Calculated properties

HSE06+D3 gives FeO4 [I-42m] (on the lattice of RuO4) an incompressibility of 4 GPa.
PBEsol predicts that KAuC2N2 [R-3m] has an incompressibility of 13 GPa.
MACE-MPA-0 (machine-learned potential) predicts that Fe2InSi [P4/mmm] has an incompressibility of 98 GPa.
PBEsol predicts that AlCu5 [P2/m] has an incompressibility of 155 GPa.
PET-OMAD-S (machine-learned potential) predicts that Pb4SnSTe4 [R-3m] has an incompressibility of 42 GPa.
HSEsol gives Nb4AlGeC2 [P-6m2] an incompressibility of 209 GPa.
r²SCAN+D3(BJ) gives ZrSnSe2Te2 [P2/m] (on the lattice of TiSnSe2Te2) an incompressibility of 44 GPa.
r2SCAN gives Nb10Sn7 [P-31m] (on the lattice of Nb10Pb7) an incompressibility of 89 GPa.
PET-MAD-S 1.6 (machine-learned potential) predicts that Ti2Se [P63/mmc] has an incompressibility of 114 GPa.
PET-OMat-S (machine-learned potential) predicts that Y3Co4As4 [Immm] has an incompressibility of 111 GPa.
Measurements on Pt (fcc, Fm-3m) find a bulk modulus of 276 GPa (298 K, annealed). CHGNet 0.3.0 (machine-learned potential) predicts that Pt [R-3m] has an incompressibility of 228 GPa.
PET-OMat-S (machine-learned potential) predicts that ordered Ag2Si0.5Ge0.5S3 [P1] has an incompressibility of 50 GPa.
SevenNet-0 (machine-learned potential) gives NaGdRuH6 [F-43m] an incompressibility of 68 GPa.
PET-OMat-S (machine-learned potential) gives Y3Ru2Au [P4/mmm] an incompressibility of 98 GPa.
rVV10 predicts that K2PdHg2Cl8 [C2/m] has an incompressibility of 20 GPa.
MACE-MPA-0 (machine-learned potential) gives CeCu2BiO2Se2 [P4mm] an incompressibility of 65 GPa.